DFT results

a Ti₄CuGa₅(101) slab in #83 (13.1 Å thin film) was studied in GAM, where its N(E) within ~0.2 eV of EF equals 0.822 states/eV per atom. Within EV93, a Ca₂ZnO₃(110) slab in #36 (11.2 Å thin film) (remark: doubtful: the cells may differ in a second way, such as a distortion that only some of them made, so their differences needn't come from the stated change) is found to have an E_vac − E_CBM of 1.81 eV.